Within HSE06, H_O in alpha-TeO2 (remark: the host's gap may be too narrow; this method missed its lab check) is found to have a (-1/+1) CTL above the VBM of 2.83 eV and a (-1/+1) CTL below the CBM of 1.37 eV.

Within DD-r²SCAN, N_O in monoclinic HfO2 (space group P21/c) (most stable geometry for each charge state) (remark: not checked against measurements) is found to have a (+2/+4) CTL above the VBM of 1.60 eV, a pressure coefficient of the energy separation from the VBM up to the (+4/+2) level of -17 meV/GPa and a ∂(E_CBM − ε(+4/+2))/∂P of 25 meV/GPa.

Ir_Si in alpha-quartz SiO2 (space group P3221) (N↑ − N↓ equivalent to 2 μB at q = +1 and 3 μB at q = 0, higher-lying local minimum at q = +1) was studied in HISS (remark: this method missed its lab check), where its (0/+1) CTL above the VBM equals 2.10 eV and its (0/+1) CTL below the CBM equals 6.87 eV.

Gd substituting for Ge in zincblende Ge0.5Si0.5 was studied in HSE06 (remark: not converged with the cell's size; a charge may not be stable; not checked against measurements; 4f levels left out), where its (0/+1) CTL above the VBM equals 0.25 eV, its (0/+1) CTL below the CBM equals 0.84 eV, its (-1/0) CTL above the VBM equals 0.31 eV and its (-1/0) CTL below the CBM equals 0.78 eV.